Computed values

With PBEsol, we obtain for ruthenium (space group Fm$\bar{3}$m) (under uniaxial tension along [211], all other stress components relaxed) (remark: not checked against measurements; in r2SCAN an instability sets in before the peak) a nominal tensile strain at the stress maximum of 20 %.

Calculations on ruthenium monosilicide (space group Pm$\bar{3}$m) (under uniaxial tension along [211], all other stress components relaxed) with RPBE (remark: not checked against measurements; in r2SCAN an instability sets in before the peak) yield a nominal tensile strain at the stress maximum of 22.5 %.

Calculations on AlTi$_2$N (space group P6$_3$/mmc) (MAX-phase structure under uniaxial tensile stress along [10$\bar{1}$0], lateral and shear stresses relaxed to zero) with r2SCAN (remark: not checked against measurements) yield a nominal tensile strain at the stress maximum of 22.5 %.

Calculations on TiSi2 (space group Cmcm) (C49 structure, axes a < c < b, in tension along [100], other stresses relaxed) with r2SCAN (remark: not checked against measurements; in r2SCAN an instability sets in before the peak) yield a nominal tensile strain at the stress maximum of 17.5 %.

With PBEsol, we obtain for copper dialuminide (space group I4/mcm) (C16, tension ∥ [001], all other σ$_{ij}$ = 0) (remark: not checked against measurements; the structure may change to another form before the highest stress; the functionals may not fail in the same way) a nominal tensile strain at the stress maximum of 11.2 %.

With RPBE, we obtain for hafnium diboride (space group P6/mmm) (AlB$_2$-type phase, stretched in the [2$\bar{1}$$\bar{1}$0] direction under uniaxial stress conditions) (remark: not checked against measurements; in r2SCAN an instability sets in before the peak) a nominal tensile strain at the stress maximum of 25 %.

With r2SCAN, we obtain for chromium disilicide (space group P6$_2$22) (C40, tension ∥ [2$\bar{1}$$\bar{1}$0], all other σ$_{ij}$ = 0) (remark: not checked against measurements) a nominal tensile strain at the stress maximum of 17.5 %.

Calculations on PtSi (space group Pnma) (MnP-type structure, axes b < a < c, in tension along [100], other stresses relaxed) with PBEsol (remark: not checked against measurements; in r2SCAN the structure is unstable, or nearly so, even before it's strained; earlier instabilities weren't tested) yield a nominal tensile strain at the stress maximum of 17.5 %.

With r2SCAN, we obtain for RhSi (space group P213) (B20 structure, in tension along [111], other stresses relaxed) (remark: not checked against measurements) a nominal tensile strain at the stress maximum of 20 %.

Calculations on platinum dialuminide (space group Fm$\bar{3}$m) (fluorite lattice, pulled along [211], free to deform laterally and in shear) with r2SCAN (remark: not checked against measurements; in r2SCAN an instability sets in before the peak) yield a nominal tensile strain at the stress maximum of 8.1 %.

Calculations on cobalt (space group Fm$\bar{3}$m) (under uniaxial tension along [110], all other stress components relaxed) with PBEsol (remark: not checked against measurements; in PBEsol an instability sets in before the peak) yield a nominal tensile strain at the stress maximum of 8.6 %.